Simulation summary

r²SCAN+rVV10 gives the reaction Si-O + HBr → Si-Br + H-O of one molecule with one Si-O bond in porous organosilicate glass (SiCOH) with a CH3:Si ratio of 2:3 (Si27C18O45H54 model) (at one 1.61 Å bond picked as typical, with the attacked Si bonded to 4 O, and the leaving O to 2 Si at an angle of 143° to the bond) (remark: this method missed its lab check on reaction energies; the glass is a bond-switching model) a reaction Gibbs energy at 25 °C and 1 bar partial pressure of each gas of 0.99 eV, a reaction Gibbs energy at 400 °C and 1 bar partial pressure of each gas of 1.54 eV and a reaction Gibbs energy at 900 °C and 1 bar partial pressure of each gas of 2.22 eV. r²SCAN+rVV10 gives the reaction Si-O + H2 → Si-H + H-O of one molecule with one Si-O bond in organosilica glass (SiCOH) with equimolar CH3 and Si (model composition Si22C22O33H66) (at one 1.63 Å bond picked for a low transition state, with the attacked Si bonded to 3 O and 1 C, and the leaving O to 2 Si at an angle of 132° to the bond) (remark: this method missed its lab check on reaction energies; the glass is a bond-switching model) a reaction Gibbs energy at 25 °C and 1 bar partial pressure of each gas of 1.81 eV, a reaction Gibbs energy at 400 °C and 1 bar partial pressure of each gas of 2.28 eV and a reaction Gibbs energy at 900 °C and 1 bar partial pressure of each gas of 2.91 eV. r²SCAN+rVV10 gives the reaction Si-O + HF → Si-F + H-O of one molecule with one Si-O bond in vitreous SiO2 (at one 1.63 Å bond picked as typical, with the attacked Si bonded to 4 O, and the leaving O to 2 Si at an angle of 128° to the bond) (remark: this method missed its lab check on reaction energies; a learned potential made the glass) a reaction Gibbs energy at 25 °C and 1 bar partial pressure of each gas of 0.71 eV, a reaction Gibbs energy at 400 °C and 1 bar partial pressure of each gas of 1.28 eV and a reaction Gibbs energy at 900 °C and 1 bar partial pressure of each gas of 2.00 eV. r²SCAN+rVV10 predicts that the reaction Zr-O + H2 → Zr-H + H-O of one molecule with one Zr-O bond in vitreous ZrO2 (at one 2.16 Å bond picked for a low product, with the attacked Zr bonded to 6 O, and the leaving O to 3 Zr at angles of 101° and 102° to the bond) (remark: this method missed its lab check on reaction energies; a learned potential made the glass; other bonds change too; the search is unsure in glasses with a metal; the attacked bond doesn't fully break; includes a lasting rearrangement of the glass) has a reaction Gibbs energy at 25 °C and 1 bar partial pressure of each gas of 0.96 eV, a reaction Gibbs energy at 400 °C and 1 bar partial pressure of each gas of 1.47 eV and a reaction Gibbs energy at 900 °C and 1 bar partial pressure of each gas of 2.15 eV. r²SCAN+rVV10 gives the reaction Si-Si + H2O → Si-OH + H-Si of one molecule with one Si-Si bond in amorphous Si44O66 cell representing SiOₓ at x = 1.5 (at one 2.41 Å bond picked for a low transition state, with the attacked Si bonded to 2 O and 2 Si, and the leaving Si to 4 Si at angles of 97°, 118° and 121° to the bond) (remark: this method missed its lab check on reaction energies; the glass is a bond-switching model) a reaction Gibbs energy at 25 °C and 1 bar partial pressure of each gas of 0.14 eV, a reaction Gibbs energy at 400 °C and 1 bar partial pressure of each gas of 0.77 eV and a reaction Gibbs energy at 900 °C and 1 bar partial pressure of each gas of 1.57 eV. r²SCAN+rVV10 predicts that the reaction Si-N + HF → Si-F + H-N of one molecule with one Si-N bond in Si40O40N18C10H14 model of amorphous SiOCN with 11 at.% hydrogen (at one 1.75 Å bond picked for a low product, with the attacked Si bonded to 2 O and 2 N, and the leaving N to 3 Si at angles of 125° and 126° to the bond) (remark: this method missed its lab check on reaction energies; the glass is a bond-switching model) has a reaction Gibbs energy at 25 °C and 1 bar partial pressure of each gas of -1.21 eV, a reaction Gibbs energy at 400 °C and 1 bar partial pressure of each gas of -0.64 eV and a reaction Gibbs energy at 900 °C and 1 bar partial pressure of each gas of 0.09 eV. r²SCAN+rVV10 predicts that the reaction La-O + H2O → La-OH + H-O of one molecule with one La-O bond in vitreous La2Si2O7 (at one 2.36 Å bond picked for a low product, with the attacked La bonded to 7 O, and the leaving O to 3 La at angles of 109° and 110° to the bond) (remark: this method missed its lab check on reaction energies; a learned potential made the glass; other bonds change too; the search is unsure in glasses with a metal; the molecule falls apart with no barrier; the attacked bond doesn't fully break) has a reaction Gibbs energy at 25 °C and 1 bar partial pressure of each gas of -1.42 eV, a reaction Gibbs energy at 400 °C and 1 bar partial pressure of each gas of -0.82 eV and a reaction Gibbs energy at 900 °C and 1 bar partial pressure of each gas of -0.07 eV. r²SCAN+rVV10 predicts that the reaction Si-N + HBr → Si-Br + H-N of one molecule with one Si-N bond in hydrogenated amorphous silicon nitride (SiN:H) with 20% H (modelled as Si44N62H26) (at one 1.79 Å bond picked for a low transition state, with the attacked Si bonded to 1 H and 3 N, and the leaving N to 1 H and 2 Si at angles of 119° and 126° to the bond) (remark: this method missed its lab check on reaction energies; the glass is a bond-switching model; the molecule falls apart with no barrier; the attacked bond doesn't fully break; includes a lasting rearrangement of the glass) has a reaction Gibbs energy at 25 °C and 1 bar partial pressure of each gas of -0.10 eV, a reaction Gibbs energy at 400 °C and 1 bar partial pressure of each gas of 0.49 eV and a reaction Gibbs energy at 900 °C and 1 bar partial pressure of each gas of 1.26 eV.